DFT results

Ti4Pt3Cu [Pmmm] / PBEsol / ΔEf: -0.73 eV/atom
Nb6Cd3Ag [Amm2] / PBEsol / ΔEf: 0.09 eV/atom
tetragonal Sr4Ir4TlCdSi2 [I4mm, #107] / HSE06 / ΔEf: -0.51 eV/atom
CaZn3Te4 [Pm] / PBEsol / ΔEf: -0.57 eV/atom
trigonal Mg3Cd2HgTe6 [P3m1, #156] / r²SCAN+SOC / ΔEf: -0.74 eV/atom
monoclinic ordered SnS0.5Te1.5 [Cm, #8] / PET-MAD-S 1.6 (machine-learned potential) (remark: doubtful: it includes the strain energy of another functional's geometry) / ΔEf: -0.16 eV/atom
NaAg3Br3I [Cm] / r²SCAN+D3(BJ)-ATM (remark: doubtful: it includes the strain energy of another functional's geometry) / ΔEf: -0.82 eV/atom
tetragonal ordered In0.6Al0.4Sb [I-4m2, #119] / PET-OMat-S (machine-learned potential) / ΔEf: -0.11 eV/atom
trigonal Sc2MnIr2Sn [P-3m1, #164] / PBEsol / ΔEf: -0.54 eV/atom
monoclinic CaPb2SnTe4 [P2/m, #10] / optPBE-vdW / ΔEf: -0.72 eV/atom
orthorhombic Sr2IrRhN2 [Pmmm, #47] / HSE06 (remark: doubtful: it includes the strain energy of another functional's geometry) / ΔEf: -0.56 eV/atom
HfTe [I41md] / SCAN / ΔEf: -0.68 eV/atom
monoclinic Na2YSbO4 [P2/m, #10] / vdW-DF2 / ΔEf: -2.36 eV/atom
trigonal Ga2AlN2P [P3m1, #156] / WC (remark: doubtful: it includes the strain energy of another functional's geometry) / ΔEf: -0.49 eV/atom
tetragonal LaTi2PdIr [I4mm, #107] / MS-B86bl / ΔEf: -0.64 eV/atom
tetragonal AgCuHgSiSe4 [I-4, #82] / LDA (remark: doubtful: it includes the strain energy of another functional's geometry) / ΔEf: -0.19 eV/atom
rhombohedral RbLaTl2I6 [R3, #146] / WC / ΔEf: -1.41 eV/atom
InAl4P3As2 [Imm2] / r²SCAN+D4 / ΔEf: -0.61 eV/atom
rhombohedral ordered Cd0.6Zn0.4Se0.4Te0.6 [R3m, #160] / PBEsol / ΔEf: -0.46 eV/atom
hexagonal ScMoSnN [P-6m2, #187] / LDA (remark: doubtful: it includes the strain energy of another functional's geometry) / ΔEf: -0.97 eV/atom
tetragonal Cd2SePo [I-42d, #122] / vdW-DF2 / ΔEf: -0.47 eV/atom
rhombohedral Ba8Ni3Pt [R-3m, #166] / PBEsol / ΔEf: -0.11 eV/atom
tetragonal Rb2SeI4 [I4/mmm, #139] / SevenNet-0 (machine-learned potential) / ΔEf: -1.02 eV/atom
CdZnI3Br [P1] / rev-vdW-DF2 (remark: doubtful: it includes the strain energy of another functional's geometry) / ΔEf: -0.87 eV/atom
AuSn2Sb [R-3m] / LAK / ΔEf: 0.07 eV/atom
rhombohedral ordered In0.2Al0.8Sb [R3m, #160] / LDA / ΔEf: -0.17 eV/atom
monoclinic K2Cd2SSe2 [C2/m, #12] / mBEEF / ΔEf: -1.01 eV/atom
TaMo2 [Cmmm] / mBEEF (remark: doubtful: it includes the strain energy of another functional's geometry) / ΔEf: -0.15 eV/atom
monoclinic SnPb2ZnSeTe3 [Pm, #6] / HSE06 / ΔEf: -0.41 eV/atom
Be2ZnAs2 [P3m1] / PET-OMat-S (machine-learned potential) / ΔEf: 0.01 eV/atom
Zr2GeSiO8 [I-4] / r2SCAN / ΔEf: -3.08 eV/atom
orthorhombic NiZnGa [Imma, #74] / PBEsol / ΔEf: -0.28 eV/atom